Formula & Functional & Mo-N distance in the transition state (breaking bond) [Å] & Magnitude of the transition state's imaginary frequency (rigid slab) [cm-1] & Net Bader charge on the adsorbate in the transition state [e] & Zero-point correction to the forward barrier [eV] \\
\hline
surface reaction MoO(NH$_2$)Cl$_3$(ads) → MoOCl$_3$(ads) + NH$_2$(ads) on Mo/N-terminated β-Mo$_2$N(001) & rev-vdW-DF2 & 2.88 & 173 & -1.49 & -0.05 \\